First-principles data

| formula | space group | system | method | remark | result |
|---|---|---|---|---|---|
| Tl2Pb2Se3 | P-1 | Sb substituting for Pb, 1 in 8 | r²SCAN | doubtful: it includes the strain energy of another functional's geometry | substitution energy E$_{sub}$ 1.4 eV |
| Mg$_{3}$ZnSn$_{2}$O$_{8}$ | Imm2 | neutral Zn-on-Mg antisite (Zn$_{Mg}$) (4-fold site), 28-atom cell, from the pure elements | r2SCAN+D3(BJ)-ATM | - | defect formation enthalpy ΔH$_{f}$ 2.6 eV |
| Ti$_{2}$GaGe$_{3}$ | Amm2 | neutral vacant Ga site (Va$_{Ga}$), 54-atom cell | HSE | - | density of electronic states g(E) within roughly 0.4 eV on either side of the Fermi level 0.307 states/eV per atom |
| Ta$_{2}$PtAl$_{3}$ | R$\bar{3}$m | - | r²SCAN | - | density of electronic states g(E) within roughly 0.4 eV on either side of the Fermi level 0.441 states/eV per atom |
| HfCo$_{2}$Al$_{5}$ | I4/mmm | (100) surface plane, 5.9 Å film | HSE | - | electron work function 4.5 eV |
| Ba$_{3}$ZrFe$_{2}$O$_{9}$ | P$\bar{3}$m1 | S replacing O (S$_{O}$) (next to 2 Fe), 3.7% S | GGA-PBEsol | doubtful: the moment doesn't fit the electron count, so bands are partly filled on this k-mesh | calculated HOMO-LUMO energy gap ΔE$_{HL}$ 0.000 eV |
| Ca$_{2}$AuP | Cm | - | DD-PBE0 | - | calculated bandgap energy 0.8 eV |
| Lu$_{4}$Hf$_{3}$O$_{12}$ | P$\bar{1}$ | (001) surface plane, 12.4 Å film | GGA-PBEsol | - | surface energy 1.7 J/m^2 |
| Ba4AsP | P4/mmm | (101) surface, 17.6 Å film | GGA-PBEsol | - | calculated bandgap energy 0.0 eV |
| LaScP | I4/mmm | Lu replacing Sc (Lu$_{Sc}$), 1 in 10 | optB88-vdW | - | density of electronic states g(E) within roughly 0.4 eV on either side of the Fermi level 1.175 states/eV per atom |
| ZrPt$_{4}$Au$_{4}$ | I4/mmm | - | r²SCAN | - | average volume per atom 17 Å³/atom |
| IrRh$_{4}$ | - | film with its surfaces parallel to the (110) planes, about 8 Å thick ({210} on the underlying cubic axes), with Cu for the outermost Rh | HSE12s | - | density of electronic states g(E) within roughly 0.2 eV on either side of the Fermi level 0.765 states/eV per atom |
| Fe$_{4}$TiSi$_{3}$ | P4/mmm | As replacing Si (As$_{Si}$) (site 1 of 3), 1 in 12 | PET-OMat-S (machine-learned potential) | - | substitution energy E$_{sub}$ 1.8 eV |
| Sr$_{3}$Fe$_{2}$GaO$_{9}$ | P$\bar{3}$m1 | - | HSE | - | density of electronic states g(E) within roughly 0.4 eV on either side of the Fermi level 0.096 states/eV per atom; spin polarisation in the vicinity of the Fermi level 95.25 %; largest atomic spin magnetic moment 3.326 Bohr magnetons |
| Hf$_{2}$PtSe$_{3}$Te$_{3}$ | Cm | - | r2SCAN+D3(BJ) | - | formation energy per atom -1.0 eV atom⁻¹ |
| AgLiCdSiS$_{4}$ | I$\bar{4}$ | - | PET-OMAD-S+D3(BJ) (machine-learned potential) | - | average volume per atom 20 Å³/atom |
| Ta$_{2}$WCo$_{9}$ | P$\bar{3}$m1 | (0001) surface plane, 6.2 Å film | GGA-PBEsol | - | magnetic moment 0.5 μ_B/atom |
| MgZr2Ir3 | P4/mmm | Ni substituting for Ir (next to 6 Ir, 4 Mg and 4 Zr), 1 in 12 | r²SCAN | - | a-axis lattice constant 3.315 angstrom; c lattice constant 9.252 angstrom; average distance from the dopant site to its 14 nearest neighbors 2.962 angstrom; relative variation of the volume per atom -0.437 % |
| La$_{4}$Pd$_{2}$Ag$_{5}$ | P2/m | (001) surface plane, 8.9 Å film | r2SCAN+SOC | - | density of electronic states g(E) within roughly 0.2 eV on either side of the Fermi level 0.745 states/eV per atom |
| SrAg$_{2}$Te$_{2}$ | C2/c | (001) surface plane, 13.5 Å film | r²SCAN | - | E$_{vac}$ − E$_{CBM}$ 3.4 eV |
| Zr$_{3}$Ta$_{2}$C$_{5}$ | C2/m | (100) surface plane, 9.3 Å film | AM05 | doubtful: it includes the strain energy of another functional's geometry | surface energy 4.4 J/m^2 |
| ScMnSi | - | film with its surfaces parallel to the (100) planes, about 8 Å thick (on the ordered crystal's own axes), with V for the outermost Mn | SOGGA | - | electron work function 3.9 eV |
| Cs$_{3}$CdBr$_{5}$ | I4/mcm | neutral vacant Cs site (Va$_{Cs}$) (10-fold site), 36-atom cell | r²SCAN | - | average outward displacement of the defect's nearest neighbors 0.227 angstrom; max. displacement of host atoms 0.373 angstrom |
| KGeVCl6 | P312 | neutral Cl interstitial, 27-atom cell | r2SCANh | - | calculated largest gap near E$_{F}$ 0.949 eV; calculated HOMO-LUMO energy gap ΔE$_{HL}$ 0.886 eV; total magnetic moment per cell 5 Bohr magnetons; largest atomic spin magnetic moment 1.746 Bohr magnetons |
| CrNiN$_{2}$ | I$\bar{4}$2d | (110) surface plane, 9.1 Å film | GGA-PBEsol | - | mean nearest-neighbour distance 1.788 angstrom; slab thickness between the outermost nuclei 7.839 angstrom; minimum atomic pair distance r$_{min}$ 1.659 angstrom |
| wolframite-type magnesium wolframate | - | Co replacing W (Co$_{W}$), 25% Co | HSE | - | a-axis lattice constant 4.648 angstrom; lattice constant b 5.627 angstrom; c lattice constant 4.923 angstrom; average distance from the dopant site to its 6 nearest neighbors 1.845 angstrom; relative variation of the volume per atom -1.810 % |
| Mn$_{5}$Te$_{6}$ | R$\bar{3}$ | - | TM | doubtful: it includes the strain energy of another functional's geometry | formation energy per atom -0.2 eV atom⁻¹ |
| Ag$_{2}$Cu | P4/nmm | (110) surface plane, 8.0 Å film | r²SCAN | - | surface energy 1.1 J/m^2 |
| In$_{3}$AlSb$_{4}$ | C2/m | (100) surface plane, 7.0 Å film | GGA-PBEsol | doubtful | electron work function 4.1 eV |
| 4H hexagonal metallic silver | - | substitutional Nb atom (Nb$_{Ag}$) (site 1 of 2), 1 in 36 | r²SCAN | - | density of electronic states g(E) within roughly 0.4 eV on either side of the Fermi level 0.356 states/eV per atom |
| Ag2AlTe3 | Cc | (010) surface, 13.3 Å film | r²SCAN | - | electron work function 5.6 eV |
| NiCu$_{3}$ | Pmmn | (001) surface plane, 4.3 Å film | r²SCAN | - | density of electronic states g(E) within roughly 0.2 eV on either side of the Fermi level 0.540 states/eV per atom |